According to r2SCAN, ZnCuTi2 (Fm-3m) has a magnetization M of 0.42 Bohr magnetons per atom.

According to r2SCAN, the RhGeTe (001) surface (Pbca) has a surface energy of 0.74 J m-2.

At the r2SCAN level, CsAsO3 (Cmce) shows an ε_∞ (r2SCAN) of 2.43.

According to r2SCAN, Sc2Si4O11 (C2/c) has a bulk modulus B of 118 GPa.

According to r2SCAN, RhNaGeO4 (P2_1/m) has a magnetization M of 0.00 Bohr magnetons per atom.

According to r2SCAN, of the electrons alone, at long wavelengths, InSb3S6 (P2_1/m) has a double refraction of 0.611 and a refractive index n of 3.046.

At the r2SCAN+rVV10 level, MgSeO3 (Pnma) shows a theoretical band gap of 4.62 eV.

At the LDA level, PdMgI4 (P-1) shows a bulk modulus B of 19 GPa.

According to PBEsol, Be2Ge5N8 (P2_1/m) has an enthalpy of formation of -0.40 eV per atom.

According to Boltzmann equation in PET-MAD, on a structure that the potential relaxed and DFT didn't, Sc2Tl2TeSe3 (R3m) (temperature: 300) has a relative coherence contribution to the lattice thermal conductivity at 300 K (BTE, machine-learned potential) of 9.00 %, a fraction of the scattering of heat-carrying phonons arising from four-phonon (4ph) processes at 300 K in a Boltzmann transport calculation with a machine learning interatomic potential (MLIP) of 18.0 %, a Λ_50 at 300 K (phonon BTE, MLIP) of 4.2 nm, a κ_lat (a axis, 300 K, MLIP-BTE) of 1.46 W/mK, a lattice contribution to the thermal conductivity along b at 300 K (Boltzmann transport, ML interatomic potential) of 1.46 W/mK and a lattice thermal conductivity along the c axis at 300 K (BTE, MLIP) of 0.60 W/mK.

At the r2SCAN+rVV10 level, the GaInCd4As2S4 (010) surface (Cm) shows a VBM depth below vacuum of 5.78 eV.

At the r2SCAN level, SrNiAl4Si2 (R-3m) shows a bulk modulus B of 77 GPa.

According to AMSET without the carriers' screening of phonons (r2SCAN's bands fitted to HSE06's, with spin-orbit coupling), PtBa4P2 (I-42d) (temperature: 600, bands: hse06, carriers: electrons, doping: 19) has a Seebeck coefficient calculated with AMSET at 600 K and an electron concentration of 10¹⁹ cm⁻³ of -376 μV/K, a maximum n-type power factor at 600 K (AMSET) of 9.9 μW/(cm K²), an AMSET power factor at 600 K and optimal electron doping along the most favourable axis of 25.6 μW/(cm K²), an n-type power factor anisotropy at 600 K (AMSET, best-axis peak over worst-axis value at the same doping) of 12.5 and a peak n-type ZT at 600 K with an assumed lattice thermal conductivity of 0.44.

According to r2SCAN+rVV10, Cd4MgTe5 (I-4m2) has a lattice thermal conductivity along the a axis at 300 K from the Boltzmann transport equation with r2SCAN of 3.77 W/mK, a κ_lat,b (300 K, BTE, r2SCAN) of 3.77 W/mK, a lattice thermal conductivity κ_L in the c direction at 300 K from the phonon BTE with the r2SCAN functional of 3.02 W/mK, a Λ at κ_cum/κ_L = 0.5 (r2SCAN phonon BTE, 300 K) of 125.8 nm, an average LTC at 300 K excluding isotope scattering, from r2SCAN Boltzmann transport calculations of 3.57 W/mK and a four-phonon (4ph) share of scattering among the phonons responsible for heat transport at 300 K from the Peierls–Boltzmann equation in r2SCAN of 31.4 %.

According to r2SCAN+rVV10, In2Sc3Te6 (C2/m) has a bandwidth of hyperbolic dispersion of 0.00 eV, a C* value in CIELAB colour space of 3, a L* of 71, a CIE a* of -2, a CIE b* of -1 and a plasma energy (minimum over polarisation directions) of 1.86 eV.

At the r2SCANh, of the electrons alone, at long wavelengths level, GaLuRbCsO4 (Pca2_1) shows a refractive index n of 1.733 and a double refraction of 0.006.